Simulation summary

PBE0-D3(BJ)/SMD//B3LYP-D4 predicts that the aqueous cleavage of the Si-H bond of Si(SiH3)(CH3)(OH)-H (a cluster model of silicon with carbon) by water (associative route in pure H₂O, 3 explicit waters in addition to the reactants) (remark: this method missed its lab check) has a Gibbs energy of the reactant complex relative to the separated reactants (25 °C) of 8.9 kJ/mol, a Gibbs energy of the intermediate relative to the separated reactants (adduct, 25 °C) of 106.7 kJ/mol, a Gibbs energy of the second transition state relative to the separated reactants (Si-H breaks and 2 H transfers, 25 °C) of 108.4 kJ/mol and a Gibbs energy of the product complex relative to the separated reactants (25 °C) of -65.2 kJ/mol.

LC-ωPBE-D3(BJ)/SMD//B3LYP-D4 predicts that H3PO4-mediated Si–N bond cleavage in the Si(NH2)3-NHSi(NH2)3 cluster model of SiN_x in water (3 additional explicit water molecules, 1 M etchant, associative mechanism) (remark: this method missed its lab check) has a Gibbs energy of the reactant complex relative to the separated reactants (25 °C) of -33.3 kJ/mol, a Gibbs energy of the first transition state relative to the separated reactants (Si-O forms, 25 °C) of -11.9 kJ/mol, a Gibbs energy of the first intermediate relative to the separated reactants (adduct, 25 °C) of -73.5 kJ/mol, a Gibbs energy of the second transition state relative to the separated reactants (H transfer, 25 °C) of -47.1 kJ/mol, a Gibbs energy of the second intermediate relative to the separated reactants (adduct, 25 °C) of -69.1 kJ/mol and a Gibbs energy of the third transition state relative to the separated reactants (Si-N breaks, 25 °C) of -52.5 kJ/mol.

DLPNO-CCSD(T)/CBS//B3LYP-D4 plus ωB97M-V/SMD solvation predicts that the aqueous cleavage of the Si-Cl bond of Si(SiH3)3-Cl (a cluster model of silicon after a halogen's etch) by water (3 further explicit waters, in pure water, associative path) (remark: this method missed its lab check) has a Gibbs energy of the reactant complex relative to the separated reactants (25 °C) of 26.3 kJ/mol, a Gibbs energy of the intermediate relative to the separated reactants (adduct, 25 °C) of 30.2 kJ/mol, a Gibbs energy of the second transition state relative to the separated reactants (Si-Cl breaks and H transfer, 25 °C) of 39.2 kJ/mol and a Gibbs energy of the product complex relative to the separated reactants (25 °C) of 19.4 kJ/mol.

ωB97M-V/SMD//B3LYP-D4 predicts that the aqueous cleavage of the Si-H bond of Si(SiH3)2(OH)-H (a cluster model of silicon) by water (3 further explicit waters, in pure water, associative path) (remark: this method missed its lab check) has a Gibbs energy of the reactant complex relative to the separated reactants (25 °C) of 12.1 kJ/mol, a Gibbs energy of the intermediate relative to the separated reactants (adduct, 25 °C) of 95.8 kJ/mol, a Gibbs energy of the second transition state relative to the separated reactants (Si-H breaks and H transfer, 25 °C) of 99.6 kJ/mol and a Gibbs energy of the product complex relative to the separated reactants (25 °C) of -59.2 kJ/mol.

ωB97M-V/SMD//B3LYP-D4 gives the aqueous cleavage of the Al-N bond of [Al(OH)3-NH2]⁻ (a cluster model of AlN in an alkali) by HF with H3O⁺ (pathway with the new ligand coordinating to the metal first, 3 additional explicit waters, preformed etchant complex at 1 mol/L) (remark: this method missed its lab check; includes the metal's uptake of water; the metal may hold too few waters) a Gibbs energy of the reactant complex relative to the separated reactants (25 °C) of -131.8 kJ/mol, a Gibbs energy of the first transition state relative to the separated reactants (Al-F forms and 3 H transfers, 25 °C) of -112.6 kJ/mol, a Gibbs energy of the intermediate relative to the separated reactants (with the bond whole and a new group other than water on the metal, 25 °C) of -173.3 kJ/mol, a Gibbs energy of the second transition state relative to the separated reactants (Al-N breaks, 25 °C) of -145.3 kJ/mol and a Gibbs energy of the product complex relative to the separated reactants (25 °C) of -184.2 kJ/mol.

ωB97M-V/C-PCM//B3LYP-D4 predicts that the acid attack by aqueous H3O⁺ on Si(OH)F2-OH that hydrolyzes its Si-O bond (3 additional explicit water molecules, 1 M etchant, associative mechanism) (remark: this method missed its lab check; probably too high, as the hydronium must stay beside the bond) has a Gibbs energy of the reactant complex relative to the separated reactants (25 °C) of 38.4 kJ/mol, a Gibbs energy of the first transition state relative to the separated reactants (Si-O forms, 25 °C) of 64.2 kJ/mol, a Gibbs energy of the first intermediate relative to the separated reactants (adduct, 25 °C) of 59.7 kJ/mol, a Gibbs energy of the second intermediate relative to the separated reactants (adduct, 25 °C) of 61.5 kJ/mol, a Gibbs energy of the third intermediate relative to the separated reactants (adduct, 25 °C) of 61.6 kJ/mol and a Gibbs energy of the fourth transition state relative to the separated reactants (Si-O breaks, 25 °C) of 65.3 kJ/mol.

ωB97M-V/SMD//B3LYP-D4 gives aqueous-phase scission of the indium–oxygen bond in In(OH)2(H2O)-OIn(OH)2(H2O) (a molecular model for In2O3) by H2O2 (whose oxygen–oxygen bond stays intact) (pathway with the entering group first bound to the metal, at 1 M etchant with 3 more explicit waters) (remark: this method missed its lab check; includes the metal's uptake of water; the metal may hold too few waters; forms with a further bridge, which can be much lower, were left out) a Gibbs energy of the reactant complex relative to the separated reactants (25 °C) of -32.1 kJ/mol, a Gibbs energy of the first transition state relative to the separated reactants (In-O forms, 25 °C) of -17.7 kJ/mol, a Gibbs energy of the first intermediate relative to the separated reactants (with the bond whole and a new group other than water on the metal, 25 °C) of -30.5 kJ/mol, a Gibbs energy of the second transition state relative to the separated reactants (2 H transfers, 25 °C) of -20.1 kJ/mol, a Gibbs energy of the second intermediate relative to the separated reactants (with the bond whole and a new group other than water on the metal, 25 °C) of -39.2 kJ/mol and a Gibbs energy of the third transition state relative to the separated reactants (In-O breaks, 25 °C) of 4.4 kJ/mol.

LC-ωPBE-D3(BJ)/SMD//B3LYP-D4 predicts that the breaking of the Ge-H bond by aqueous OH⁻ in germanium modeled as the cluster GeH(GeH3)2-H (1 M etchant, +3 explicit H2O, direct reaction, no adduct formed) (remark: this method missed its lab check) has a Gibbs energy of the reactant complex relative to the separated reactants (25 °C) of 34.3 kJ/mol, a Gibbs energy of the intermediate relative to the separated reactants (with the bond broken and a new group on the center, 25 °C) of 121.2 kJ/mol, a Gibbs energy of the second transition state relative to the separated reactants (H transfer, 25 °C) of 126.1 kJ/mol and a Gibbs energy of the product complex relative to the separated reactants (25 °C) of 24.7 kJ/mol.